B2GP-PLYP-D3(BJ)//ωB97X-D3(BJ) gives the gas-phase dissociative electron attachment e⁻ + OsCp2 → OsCp + Cp⁻ (remark: not checked against measurements; a structure keeps a stray imaginary mode) a 0 K thermochemical limit for the reaction of 5.10 eV.